DFT results

Calculations on polar Pca2₁ orthorhombic Hf0.5Zr0.5O2 (uniform switching through the tetragonal structure, (111) film, ε_biax = -1%, one quasirandom Hf16Zr16O64 cell) with r2SCAN+rVV10 (remark: not checked against measurements) yield a polarization switching barrier of 62.5 meV per formula unit, a Psp (half the switching charge along c) of 56.0 μC cm⁻² and an out-of-plane spontaneous polarization of 33.0 μC cm⁻².